When the etch step CCl4(g) → CCl3 (on 3 Cu) + Cl (on 3 Cu), where the CCl3 is held only through its Cl, with no bond from its C to the surface (CCl4 breaking its C-Cl bond) on bare Cu(111) (0.88 nm² cell) is calculated with transition-state theory on r²SCAN+rVV10 (remark: not checked against measurements), the log10 of the unimolecular rate constant in s⁻¹ at 25 °C, adsorbed state to transition state is 11.8.

When an O atom (neighbours Ga at 1.83 Å (which has 3 O), In at 2.15 Å (5 O), In at 2.17 Å (5 O); 2.78 Å from the defect) at an O vacancy (charge +1; the missing O was bonded to 2 Ga and 2 Zn; nearest metals Ga at 1.7 Å, Zn at 2.1 Å, Zn at 2.3 Å, Ga at 2.6 Å and Zn at 3.5 Å) in amorphous InGaZnO4 of low density (5.24 g/cm³) is calculated with LAK on r²SCAN geometries (remark: not checked against measurements; a learned potential made the glass; the structure isn't a minimum in HSE06; this form is never the stable one in HSE06), the ¹⁷O a$_{iso}$ is -65.0 MHz, the smallest-magnitude principal value of the ¹⁷O hyperfine tensor is -54.7 MHz, the intermediate-magnitude ¹⁷O A-tensor principal component is -54.9 MHz and the largest-magnitude principal component of the oxygen-17 hyperfine interaction is -85.6 MHz.

When H interstitial in amorphous In-Ga-Zn-O (In:Ga:Zn = 2:1:3) (162-atom cell, configuration 5, Fermi energy at the conduction band edge, ½H$_2$ reference) is calculated with HSE06 (relaxed in HSE06) (remark: a learned potential made the glass; the activation energy is too high, to judge by measurements), the formation plus migration energy for long-range diffusion, from the lowest-energy site, charge state +1 is 0.19 eV.

We ran r²SCAN+rVV10 on HfO$_2$ (polar orthorhombic, Pca2_1) with Zr on 50% of cation sites, dopants filling adjacent cation planes in turn, the planes perpendicular to the orthorhombic c axis of the polar phase (stress-free conditions, Hf$_{16}$Zr$_{16}$O$_{64}$ computational cell, 32 formula units reversing polarization by the lowest-barrier unconstrained path located) and found that its transition-state cell volume normalized per cation site is 33.20 Å^3 and its calculated bandgap (at the transition state) is 4.58 eV.

When single Cu atom on freestanding pristine monolayer GaSe is calculated with r²SCAN+rVV10 (remark: this method missed its lab check), the binding energy at the most stable site, relative to the free atom (positive = bound) is 1.84 eV, the energy at the penetration transition state, referenced to the free atom is -0.83 eV, the lowest-energy-site energy with respect to bulk copper is 2.30 eV and the saddle-point energy for Cu permeation through the sheet, relative to bulk Cu is 3.31 eV.

When SiH$_2$F/C49-TiSi$_2$(021) (Si-terminated, a < c < b) is calculated with rev-vdW-DF2, the minimum Si(ads)-Si(surf) bond distance is 2.30 angstrom, the shortest interfacial Si–Ti bond, adsorbate Si to surface Ti is 2.87 angstrom, the shortest interfacial H–Ti bond, adsorbate H to surface Ti is 1.95 angstrom, the intramolecular F–Si bond length of the adsorbed species is 1.61 angstrom and the d$_{max}$(Si-H) within the adsorbate is 1.56 angstrom.

When O interstitial in amorphous In-Ga-Zn-O (In:Ga:Zn = 2:3:1) (where, in charge state 0, a peroxide bond joins an O with 2.16 and 2.26 Å bonds to In and an O with 2.16 and 2.24 Å bonds to In, E$_F$ at the conduction band bottom, referenced to half the energy of O$_2$) is calculated with HISS (remark: a learned potential made the glass; not checked against measurements, and a related check on crystals missed; one site in one model), the E$_f$ (q = 0) is 1.01 eV and the E$_f$ (q = -2) is -2.66 eV.

We ran optB86b-vdW on an antiparallel bilayer of PtSe2 on ZrS2 in AbC CbA stacking (sites lettered from the bottom, anions in capitals, strained to a common lattice) (remark: not checked against measurements; sensitive to the choice of valence shells) and found that its total energy relative to the AbC AcB stacking is 77.16 meV per unit cell and its vertical distance between the nearest atomic planes of adjacent layers is 3.548 angstrom.